Crystal, Symmetry, Case, Functional, Volume per atom [Å³/atom]
CuAuBi2S4, Pm, +0.75% biaxial strain parallel to (001), DFT (PBEsol), 22.5
L10 MnGa, P4/mmm, spins ferromagnetic, DFT (PBEsol), 12.8